Simulation summary

Calculations on BaNi9P5 [P63/mmc] with DFT (r2SCAN) yield a perceptual lightness L* of 77, a colour parameter a* of 0.00, a b* coordinate in CIELAB colour space of 6 and a chroma C* of 6. With r2SCAN+rVV10, we obtain for NbSiTe [P4/nmm] an absorption cross section per unit volume of a small sphere in water from 400 to 700 nm of 9.4 μm²/μm³ and an absorption cross section per unit volume of a small sphere in water from 700 to 1350 nm of 7.1 μm²/μm³.